DFT results

| Formula | Case | Theory | Remark | ⁹¹Zr isotropic hyperfine coupling constant [MHz] |
|---|---|---|---|---|
| monoclinic zirconium(IV) oxide | substitutional tantalum on the zirconium site, charge 0, spin 1/2, about C1 symmetry, nucleus: Zr with 7 O at 2.05 to 2.28 Å, 3.44 Å from the atom with the most spin | HSE06 hybrid DFT | hardly checked against measurements for such a metal; the isotropic part is numerically unsure by about 3 MHz; the isotropic part lacks core polarization | -13.0 |